Tutton salt (NH4)2Ni(SO4)2·6H2O | r2SCAN+U+rVV10 | n(S 3p) per atom summed over filled states: 1.2 | DOS-weighted average of E − E_VBM over occupied S 3p states: -5.99 eV | n(O 2p) per atom summed over filled states: 5.0 | DOS-weighted average of E − E_VBM over occupied O 2p states: -3.31 eV
Y2AlGe2 (P4/mbm, No. 127) | r2SCAN meta-GGA | n(Y 4d) per atom summed over filled states: 2.2 | Y 4d-band center vs. EF (occupied states): -2.70 eV | n(Al 3p) per atom summed over filled states: 2.1 | Al 3p-band center vs. EF (occupied states): -3.71 eV | n(Ge 4s) per atom summed over filled states: 1.3 | Ge 4s-band center vs. EF (occupied states): -9.39 eV
Na3Bi2SbS6 (C2/m, No. 12) | r2SCAN meta-GGA | n(Bi 6s) per atom summed over filled states: 2.0 | DOS-weighted average of E − E_VBM over occupied Bi 6s states: -10.01 eV | n(Bi 6p) per atom summed over filled states: 2.1 | n(Sb 5s) per atom summed over filled states: 2.0 | DOS-weighted average of E − E_VBM over occupied Sb 5s states: -7.74 eV | n(Sb 5p) per atom summed over filled states: 2.2
Ce2AgP2N (C2/m, No. 12) | r2SCAN meta-GGA | n(Ce 5d) per atom summed over filled states: 1.9 | Ce 5d-band center vs. EF (occupied states): -3.19 eV | n(Ce 4f) per atom summed over filled states: 1.1 | Ce 4f-band center vs. EF (occupied states): -0.96 eV | n(Ag 4d) per atom summed over filled states: 9.7 | Ag 4d-band center vs. EF (occupied states): -5.47 eV
Na3BaSr2BiAs2 (Amm2, No. 38) | r2SCAN+rVV10 | n(Ba 5p) per atom summed over filled states: 6.0 | DOS-weighted average of E − E_VBM over occupied Ba 5p states: -13.53 eV | n(Bi 6s) per atom summed over filled states: 1.8 | DOS-weighted average of E − E_VBM over occupied Bi 6s states: -9.93 eV | n(Bi 6p) per atom summed over filled states: 4.8 | DOS-weighted average of E − E_VBM over occupied Bi 6p states: -1.35 eV
La2AlGe3 (Pmm2, No. 25) | r2SCAN meta-GGA | n(Ge 4s) per atom summed over filled states: 1.3 | Ge 4s-band center vs. EF (occupied states): -8.99 eV | n(Ge 4p) per atom summed over filled states: 2.8 | Ge 4p-band center vs. EF (occupied states): -3.29 eV
gamma-BiBO | r2SCAN meta-GGA | n(Bi 6s) per atom summed over filled states: 1.8 | DOS-weighted average of E − E_VBM over occupied Bi 6s states: -8.25 eV | n(Bi 6p) per atom summed over filled states: 1.3 | DOS-weighted average of E − E_VBM over occupied Bi 6p states: -3.64 eV | n(B 2p) per atom summed over filled states: 1.1 | DOS-weighted average of E − E_VBM over occupied B 2p states: -6.03 eV
Sr2Ca5Sn3N2 (Cmmm, No. 65) | r2SCAN meta-GGA | n(Sn 5s) per atom summed over filled states: 1.7 | Sn 5s-band center vs. EF (occupied states): -7.17 eV | n(Sn 5p) per atom summed over filled states: 3.8 | Sn 5p-band center vs. EF (occupied states): -1.78 eV | n(N 2p) per atom summed over filled states: 4.9 | N 2p-band center vs. EF (occupied states): -2.08 eV
YTe2 (P4/nmm, No. 129) | r2SCAN+rVV10 | n(Y 4d) per atom summed over filled states: 1.9 | n(Te 5s) per atom summed over filled states: 1.8 | Te 5s-band center vs. EF (occupied states): -11.72 eV | n(Te 5p) per atom summed over filled states: 4.4 | Te 5p-band center vs. EF (occupied states): -3.40 eV
Y2Fe2RhIr2B4 (Fmmm, No. 69) | r2SCAN meta-GGA | n(Y 4d) per atom summed over filled states: 1.9 | Y 4d-band center vs. EF (occupied states): -3.01 eV | n(Fe 3d) per atom summed over filled states: 6.9 | Fe 3d-band center vs. EF (occupied states): -1.88 eV | n(Rh 4d) per atom summed over filled states: 8.2 | Rh 4d-band center vs. EF (occupied states): -3.14 eV
Ti4VZn (C2/m, No. 12) | r2SCAN meta-GGA | n(Ti 3d) per atom summed over filled states: 3.0 | Ti 3d-band center vs. EF (occupied states): -1.29 eV | n(V 3d) per atom summed over filled states: 3.9 | V 3d-band center vs. EF (occupied states): -1.76 eV | n(Zn 3d) per atom summed over filled states: 9.9 | Zn 3d-band center vs. EF (occupied states): -7.21 eV
Ti5As3 (Pnma, No. 62) | r2SCAN meta-GGA | n(Ti 3d) per atom summed over filled states: 3.0 | Ti 3d-band center vs. EF (occupied states): -1.97 eV | n(As 4s) per atom summed over filled states: 1.5 | As 4s-band center vs. EF (occupied states): -12.19 eV | n(As 4p) per atom summed over filled states: 3.9 | As 4p-band center vs. EF (occupied states): -4.33 eV